First-principles data

Formula & Symmetry & Case & Theory & Remark & Result \\
\hline
lithium rhodium sulfide (LiRhS2) & P-3m1, No. 164 & - & HSE06 hybrid DFT & - & average volume per atom 15.6 A^3/atom \\
rubidium copper oxide (RbCuO2) & Cmcm, No. 63 & (100) slab, 9.7 Å thick & HSE06 hybrid DFT & - & calculated lowest direct bandgap 3.004 eV \\
ordered Mg0.5Zn0.5O & Pmm2, No. 25 & neutral oxygen vacancy (VO) (site 2 of 6), 32-atom cell, μ_i = μ_i(pure element) & DFT (PBEsol) & - & defect formation enthalpy ΔH_f 4.28 eV \\
Au7Ag2 & P-31m & - & DFT (PBEsol) & - & density of states within about 0.2 eV of the Fermi energy 0.257 states/eV per atom \\
intermetallic CoPd2Al3 & P4/mmm, No. 123 & (110) slab, 8.2 Å thick & HSE06 hybrid DFT & doubtful: it includes the strain energy of another functional's geometry & specific surface energy 1.46 J/m² \\
Y2Ir4Ge3Si & P-4m2 & neutral Ir vacancy (site 1 of 3), 30-atom cell, from the pure elements & r2SCAN+SOC & doubtful: it includes the strain energy of another functional's geometry & defect formation enthalpy ΔH_f 1.45 eV \\
La3Ag2NiGa3 & P-62m & - & BEEF-vdW & - & average volume per atom 23.3 A^3/atom \\
WC-type HfS & P-6m2 & Cl substituting for S, 1 in 18 & DFT (PBEsol) & - & density of states within about 0.4 eV of the Fermi energy 0.256 states/eV per atom \\
iridium boride (Ir2B3) & P6_3/mmc, No. 194 & - & PET-OMat-S (machine-learned potential) & without LO-TO splitting & ω_max(Γ) 638 1/cm \\
intermetallic MnPt4Zn3 & Pmmm, No. 47 & - & r2SCAN meta-GGA & - & calculated electronic band gap 0.00 eV \\
Sr3CaAl8 & Cm & - & r2SCAN meta-GGA & - & density of states within about 0.4 eV of the Fermi energy 0.462 states/eV per atom \\
InTaO4 & C2 & - & MN12-SX & - & calculated electronic band gap 4.28 eV \\